Simulation summary

With DFT-PBEsol, we obtain for LaSc<sub>2</sub>S<sub>4</sub>Br in P4/mmm a formation enthalpy of -1.9 eV per atom.
With PBE+D3(BJ), we obtain for Cs<sub>5</sub>RbBr<sub>6</sub> in P-3m1 a volume of 47 Å³/atom.
Calculations on ordered GaP<sub>0.75</sub>As<sub>0.25</sub> in Amm2 with MACE-MPA-0 (machine-learned potential) yield a volume of 22 Å³/atom.
With DFT-PBEsol, we obtain for ordered Zn<sub>0.5</sub>Cd<sub>0.5</sub>CO<sub>3</sub> in R-3 a mass density of 4.773 g/cm³, a mean nearest-neighbour (NN) spacing of 1.475 Å, a cell parameter a of 4.804 Å, a length of lattice vector c of 15.55 Å and an average nearest-neighbor distance at the 6-coordinate Cd site of 2.304 Å.
Calculations on ScMgBiSb in P4/nmm with PET-OMat-S (machine-learned potential) yield a volume of 25 Å³/atom.
With DFT-PBE, we obtain for spinel ZnIn2O4 in Fd-3m (+1.2% uniaxial strain along [001]) a calculated band gap of 1.1 eV.
With DFT-PBE, we obtain for Ti<sub>3</sub>Hf<sub>2</sub>C<sub>2</sub>N<sub>3</sub> in R3m (-1.2% (0001) biaxial strain) a cell parameter a of 3.096 Å, a length of lattice vector c of 38.29 Å, a mass density of 8.880 g/cm³, a mean nearest-neighbour (NN) spacing of 2.176 Å, a shortest bond length from Ti to its first coordination sphere of 2.138 Å and a maximum distance from Ti to its first-shell neighbors of 2.192 Å.
Calculations on sodium iron arsenide (NaFeAs) in P4/nmm (+2% [001] uniaxial strain) with PET-OMat-S (machine-learned potential) yield an E<sub>strain</sub> of 0.683 meV per atom and a uniaxial stress σ (positive in tension) of 0.600 GPa.
Calculations on TiSn2S2Se4 in P3m1 (-2% uniaxial strain along [11-20]) with HSEsol (remark: doubtful: the step to a band edge, which was taken from another method's bands, may not hold here) yield a calculated band gap of 0.3 eV.
Calculations on Li2BiNbO6 in R3 (+1% uniaxial strain along [0001]) with HSE06@PBE yield a calculated minimum direct energy gap of 3.224 eV.
With r2SCAN+D3(BJ)-ATM, we obtain for ordered Hf<sub>0.5</sub>Zr<sub>0.5</sub>O<sub>2</sub> in Cmmm a volume of 13 Å³/atom.
Calculations on InGaPSb in R3m (+6.75% shear strain between [0001] and [1-100]) with SevenNet-l3i5 (machine-learned potential) yield an E<sub>strain</sub> of 7.722 meV per atom and a shear stress τ of 1.285 GPa.
Calculations on SnPbZrRuO<sub>6</sub> in Imm2 with DFT-PBEsol yield a volume of 13 Å³/atom.
With MACE-MPA-0 (machine-learned potential), we obtain for Y<sub>2</sub>ScTiO<sub>6</sub> in I4/m a lowest ω<sub>opt</sub>(Γ) (< 0 if imaginary) of -193.1 1/cm.
Calculations on ordered InSe<sub>0.625</sub>S<sub>0.375</sub> in P3m1 with PBE+D3(BJ) yield a CBM effective mass of 0.09 m₀.
Calculations on Be<sub>2</sub>YNbSi<sub>2</sub> in P-3m1 with MACE-MPA-0 (machine-learned potential) yield a formation enthalpy of -0.5 eV per atom.
Calculations on a sheet of ordered Hf<sub>0.75</sub>Zr<sub>0.25</sub>Se<sub>2</sub> (uniaxial Δa/a<sub>0</sub> = +6%, with a the shortest lattice vector) with DFT-PBEsol yield a valence band maximum below the vacuum level of 5.7 eV.
With MS2, we obtain for AgCu<sub>2</sub>Sn in Amm2 (+1.5% (100) biaxial strain) a DOS within ~0.2 eV of E<sub>F</sub> of 0.254 states/eV per atom.
With MACE-MPA-0+D3(BJ) (machine-learned potential), we obtain for Ga<sub>2</sub>AlAs<sub>3</sub> in P3m1 an elastic stiffness coefficient c<sub>44</sub> of 31.42 GPa.
Calculations on Mo<sub>3</sub>Fe<sub>3</sub>Sn<sub>2</sub> in Amm2 with DFT-PBE (remark: doubtful: it includes the strain energy of another functional's geometry) yield a formation enthalpy of 0.3 eV per atom.
With DFT-PBE, we obtain for Al<sub>2</sub>CdS<sub>4</sub> in Fd-3m (at 1.5 gigapascals) a calculated minimum direct energy gap of 2.602 eV. In experiments on Al2CdS4 (tetragonal, I-4) at ambient pressure, the band gap is 4.2 eV (approximate).
Calculations on a sheet of SbVTe<sub>4</sub> with DFT-HSE06 (remark: doubtful: this k-mesh is coarse for a metal) yield a work function Φ of 5.3 eV.
Calculations on Ge<sub>3</sub>Si<sub>2</sub>C<sub>3</sub> in Pm (+1.6% (100) biaxial strain) with GFN1-xTB (tight binding) yield a DOS within ~0.2 eV of E<sub>F</sub> of 0.043 states/eV per atom, an E<sub>strain</sub> of 4.480 meV per atom and a mean in-plane stress (negative in compression) of 3.021 GPa.
With PET-OMat-S (machine-learned potential), we obtain for In<sub>2</sub>AsAl<sub>2</sub>N<sub>5</sub> in R3m a bulk modulus B<sub>0</sub> of 128 GPa.